Task: estimate the HSE06 result for hexagonal ZnTe (zinc telluride) in P6422, no. 181 (-3% biaxial strain in the (10-10) plane, other dimensions held).
Answer: calculated electronic band gap 1.5 eV
Measurements on unstrained ZnTe (sphalerite, F-43m) find a band gap of 2.2 eV.

Task: estimate the r²SCAN+rVV10 result for Ti2GeAs3 in P-4m2.
Answer: DOS within ~0.2 eV of E_F 0.325 states/eV per atom

Q: What does r2SCAN give for monoclinic Cs3RbRhO4 (cesium rubidium rhodium oxide) in Cm, no. 8 (+5.4% shear strain between [010] and [100])?
A: The calculated electronic band gap is 1.0 eV.

Q: What does rVV10 give for monoclinic C16H8Br2P2O2 in P21/c, no. 14?
A: The Poisson's ratio ν_H in the Hill approximation is 0.294.

Q: What does r²SCAN+rVV10 give for rhombohedral intermetallic Ru2Co5 in R-3m, no. 166?
A: The DOS within ~0.2 eV of E_F is 0.933 states/eV per atom, the near-E_F spin polarization is -43.61 % and the largest local magnetic moment (spin contribution) is 1.984 μB.

Task: estimate the HSE06 result for trigonal Mg2Zn4S5Te in P3, no. 143.
Answer: calculated smallest direct gap 3.378 eV

Task: estimate the GW (G0W0 from HSE06) result for rhombohedral GaBN2 in R3m, no. 160.
Answer: calculated smallest direct gap 5.449 eV

Q: What does r2SCAN give for monoclinic Sr2SbTaO6 in C2/m, no. 12 (at 6 GPa)?
A: The mean atomic volume is 14 Å³ per atom.

Task: estimate the r2SCAN result for rhombohedral Sc2Al2GaN5 (scandium aluminum gallium nitride) in R-3m, no. 166.
Answer: formation enthalpy -1.4 eV per atom

Q: What does SevenNet-l3i5 (machine-learned potential) give for tetragonal intermetallic Y4RuNi3 in I4/mmm, no. 139?
A: The mean atomic volume is 20 Å³ per atom.

Task: estimate the PBEsol result for Ta2V2CrRh in Cm.
Answer: formation enthalpy -0.1 eV per atom

Q: What does WC give for rhombohedral intermetallic Ni3AgCu2Au2 in R3m, no. 160 (remark: doubtful: it includes the strain energy of another functional's geometry)?
A: The formation enthalpy is 0.1 eV per atom.

Task: estimate the vdW-DF-cx result for tetragonal AgGa2PSe2 in I-4m2, no. 119 (remark: doubtful: the gap is so narrow that the bands may be inverted).
Answer: harmonic mean of the directional hole effective masses 0.119 m_e

Q: What does r²SCAN+D3(BJ) give for monoclinic GeIBr2 in C2/m, no. 12?
A: The mean atomic volume is 38 Å³ per atom.

Task: estimate the SevenNet-0 (machine-learned potential) result for rhombohedral CdZn3SnO6 (cadmium zinc tin oxide) in R3m, no. 160 (remark: without LO-TO splitting).
Answer: highest phonon wavenumber at q = 0 (without LO–TO splitting) 564 cm^-1

Q: What does LDA give for tetragonal intermetallic Ti8NiZn3 in P4/mmm, no. 123?
A: The calculated electronic band gap is 0.0 eV.